When a tungsten-on-zirconium substitution (WZr) in zirconium gallium antimonide (Zr₂GaSb₃) (space group P-4m2, No. 115) (site fraction 1/8) is calculated with HSE, the density of states within about 0.4 eV of the Fermi level is 0.290 states/eV per atom.

When Hf6InAl (space group P4/mmm) is calculated with HSEsol, the density of states within about 0.4 eV of the Fermi level is 0.660 states/eV per atom.

When a silver-on-ruthenium substitution (AgRu) in intermetallic Mo₃Ru (space group Pm-3n, No. 223) (site fraction 1/8) is calculated with HISS, the density of states within about 0.4 eV of the Fermi level is 0.754 states/eV per atom.

We ran LDA on a platinum-on-silver substitution (PtAg) in intermetallic Au₅Ag (space group P4/mmm, No. 123) (site fraction 1/4) and found that its density of states within about 0.4 eV of the Fermi level is 0.291 states/eV per atom.